First-principles data

NbCoSi (space group #166) by SevenNet-l3i5 (machine-learned potential) (remark: without LO-TO splitting) -> highest phonon wavenumber at q = 0 (without LO–TO splitting) 352 1/cm
Ti3Co2PtSi3 (space group Cm) by PET-OMat-S (machine-learned potential) (remark: without LO-TO splitting) -> highest phonon wavenumber at q = 0 (without LO–TO splitting) 424 1/cm